DFT results

Task: estimate the HSE06 on r2SCAN geometries result for an In atom (bonded to 5 O; to 6 O without the defect; 2.40 Å from the defect) at an O vacancy (charge +2; the missing O was bonded to 2 In and 1 Ga; nearest metals In at 2.2 Å, Ga at 2.3 Å, In at 2.4 Å, In at 3.3 Å and Ga at 3.6 Å) in amorphous InGaZnO4 of low density (5.53 g/cm³) (remark: such values missed their lab check, which had only other elements; a learned potential made the glass).
Answer: ¹¹⁵In NMR quadrupolar coupling parameter C_Q -197 MHz

Q: What does r²SCAN give for an In atom (bonded to 6 O at 2.07 to 2.30 Å) in amorphous phase of In-Ga-Zn-O with 5:1:3 cation stoichiometry (pristine structure from quench run 2) (remark: such values missed their lab check, which had only other elements; a learned potential made the glass)?
A: The ¹¹⁵In NMR quadrupolar coupling parameter C_Q is -207 MHz and the electric field gradient asymmetry parameter is 0.63.

Q: What does r²SCAN give for an In atom (with a share of the trapped electrons; neighbours O at 2.20, 2.22, 2.32 and 2.45 Å; nearest metal In at 3.05 Å; 3.1 Å from the defect) at interstitial H (charge -1; as a hydroxyl; nearest metals In at 2.6 Å, Ga at 2.6 Å, In at 2.8 Å, In at 2.8 Å and In at 3.1 Å) in amorphous indium gallium oxide with an atomic In:Ga ratio of 3:1 (remark: such values missed their lab check, which had only other elements; a learned potential made the glass; it may ionize in a larger cell; metals trap two of the electrons, and in HSE06 such forms are almost never as stable as charge +1; includes a lasting rearrangement of the glass; the sign means little, as η is near 1)?
A: The ¹¹⁵In NMR quadrupolar coupling parameter C_Q is 227 MHz and the electric field gradient asymmetry parameter is 0.90.